Calculated properties

rutile GeO2 (P42/mnm), Ru on Ge's site, charge 0, spin 1, about D2h symmetry, nucleus: Ge with 6 O at 1.86 to 1.91 Å, 3.46 Å from the atom with the most spin, mean of 4 alike
functional: DD-PBE0 on HSE06 geometries
nuclear quadrupole coupling constant C_Q of ⁷³Ge: 17.8 MHz
integrated spin magnetization in the atom's Voronoi volume: 0.003 electrons